First-principles data

Within DFT (PBEsol), Zn substituting for B in SrB2F8 (space group C2/m) (1 in 8) is found to have a total spin magnetic moment of the cell of 1 Bohr magnetons and a largest single-site spin moment (m_max) of 0.182 Bohr magnetons.
V_Cl× (site 2 of 2) in Cl6KLaNa2 (space group R3, rhombohedral) (30-atom cell) was studied in r2SCAN meta-GGA, where its total spin magnetic moment of the cell equals 1 Bohr magnetons and its largest single-site spin moment (m_max) equals 0.213 Bohr magnetons.
Ni_Cu in AuCu2Pd5 (space group I4/mmm, tetragonal) (1 in 8) was studied in r2SCAN meta-GGA (remark: doubtful), where its total spin magnetic moment of the cell equals 2.105 Bohr magnetons.
Within TASK, Nb_i× in Br3NbSe (space group P2/c, monoclinic) (40-atom cell) is found to have a total spin magnetic moment of the cell of 1.002 Bohr magnetons and a largest single-site spin moment (m_max) of 1.240 Bohr magnetons.
V_Rb× (next to 4 Au and 2 I) in AuI2Rb3 (space group I4/mmm, tetragonal) (30-atom cell) was studied in DFT (PBEsol), where its total spin magnetic moment of the cell equals 1 Bohr magnetons and its largest single-site spin moment (m_max) equals 0.096 Bohr magnetons.
Ca_Gd in GdP5 (space group P2_1/m, monoclinic) (1 in 6) was studied in DFT (PBEsol) (remark: doubtful), where its total spin magnetic moment of the cell equals 34.68 Bohr magnetons and its largest single-site spin moment (m_max) equals 6.955 Bohr magnetons.
Sb_Te in Cs6OTe2 (space group P-3, trigonal) (1 in 6) was studied in MVS (remark: doubtful), where its total spin magnetic moment of the cell equals 0.985 Bohr magnetons.
Within r2SCAN+rVV10, Sb_Mo in ordered W0.5Mo0.5STe (space group R3m, rhombohedral) (1 in 4) (remark: doubtful: the moment doesn't fit the electron count, so bands are partly filled on this k-mesh) is found to have a total spin magnetic moment of the cell of 0.778 Bohr magnetons and a largest single-site spin moment (m_max) of 0.087 Bohr magnetons.
Mg substituting for Al (next to 4 P) in InAl3P3Sb (space group R3m) (1 in 12) was studied in DFT-LDA (remark: doubtful: the moment doesn't fit the electron count, so bands are partly filled on this k-mesh), where its total spin magnetic moment of the cell equals 0.542 Bohr magnetons and its largest single-site spin moment (m_max) equals 0.106 Bohr magnetons.
Within DFT (PBEsol), Fe_Ti (site 2 of 2) in La4O12Ti3 (space group R-3, rhombohedral) (1 in 6) is found to have a total spin magnetic moment of the cell of 4 Bohr magnetons and a largest single-site spin moment (m_max) of 2.997 Bohr magnetons.
Mn substituting for Mg in MgZr6Al (space group P4/mmm) (1 in 4) was studied in AM05 (remark: doubtful), where its total spin magnetic moment of the cell equals 4.157 Bohr magnetons.
Within DFT (PBEsol), a neutral Li vacancy in LiF (space group Fm-3m) (32-atom cell) is found to have a total spin magnetic moment of the cell of 1 Bohr magnetons and a largest single-site spin moment (m_max) of 0.083 Bohr magnetons.
Pd_Y in fergusonite O4TaY (space group C2/c, monoclinic) (1 in 4) was studied in GAM, where its total spin magnetic moment of the cell equals 1 Bohr magnetons and its largest single-site spin moment (m_max) equals 0.572 Bohr magnetons.
O_i× in MnNi14Sn (space group P4/mmm, tetragonal) (32-atom cell) was studied in HSE06 hybrid DFT (remark: doubtful: the cells may be in different spin or electronic states, so their differences needn't come from the stated change), where its total spin magnetic moment of the cell equals 28.06 Bohr magnetons and its largest single-site spin moment (m_max) equals 3.890 Bohr magnetons.
Within TASK, Zn_Li in Ba2CuLiP2 (space group P-6m2, hexagonal) (1 in 4) (remark: doubtful: the moment doesn't fit the electron count, so bands are partly filled on this k-mesh) is found to have a total spin magnetic moment of the cell of 0.890 Bohr magnetons and a largest single-site spin moment (m_max) of 0.087 Bohr magnetons.
Within DFT (PBEsol), a neutral H interstitial in HfTiGe2O8 (space group Imm2) (24-atom cell) is found to have a total spin magnetic moment of the cell of 0.944 Bohr magnetons and a largest single-site spin moment (m_max) of 0.320 Bohr magnetons.
Within TM, a neutral Ga vacancy (site 6 of 7) in Ga7P3As3Sb (space group Cm) (42-atom cell) (remark: doubtful) is found to have a total spin magnetic moment of the cell of 0.250 Bohr magnetons and a largest single-site spin moment (m_max) of 0.058 Bohr magnetons.
Within r2SCAN meta-GGA, Ga_Cd (site 2 of 4) in Cd4S3Te3Zn2 (space group P3m1, trigonal) (1 in 12) (remark: doubtful: the moment doesn't fit the electron count, so bands are partly filled on this k-mesh) is found to have a total spin magnetic moment of the cell of 0.778 Bohr magnetons and a largest single-site spin moment (m_max) of 0.206 Bohr magnetons.
Within r2SCAN meta-GGA, a neutral Bi-on-Mn antisite in MnBiS2Cl (space group Pnma) (40-atom cell) (remark: not the ground state) is found to have a total spin magnetic moment of the cell of 34 Bohr magnetons and a largest single-site spin moment (m_max) of 4.508 Bohr magnetons.
A neutral P interstitial in Ga4Al3P3As4 (space group R3m) (42-atom cell) was studied in AM05 (remark: doubtful), where its total spin magnetic moment of the cell equals 0.307 Bohr magnetons and its largest single-site spin moment (m_max) equals 0.063 Bohr magnetons.
Within MGGAC, Ni substituting for Zn in La2FeZnC (space group P4/mmm) (1 in 6) (remark: doubtful) is found to have a total spin magnetic moment of the cell of 8.257 Bohr magnetons.
Within DFT (PBEsol), Cu_Zn in BeS2Zn (space group I-42d, tetragonal) (1 in 8) (remark: doubtful: the moment doesn't fit the electron count, so bands are partly filled on this k-mesh) is found to have a total spin magnetic moment of the cell of 0.794 Bohr magnetons and a largest single-site spin moment (m_max) of 0.269 Bohr magnetons.
Within optPBE-vdW, P_S (site 1 of 4) in CoGeLi2S4 (space group Pc, monoclinic) (1 in 16) is found to have a total spin magnetic moment of the cell of 13 Bohr magnetons and a largest single-site spin moment (m_max) of 2.300 Bohr magnetons.
V_Sr× in NiO6PtSr3 (space group R-3c, rhombohedral) (44-atom cell) was studied in DFT (PBEsol) (remark: doubtful: the moment doesn't fit the electron count, so bands are partly filled on this k-mesh), where its total spin magnetic moment of the cell equals 9.82 Bohr magnetons and its largest single-site spin moment (m_max) equals 1.641 Bohr magnetons.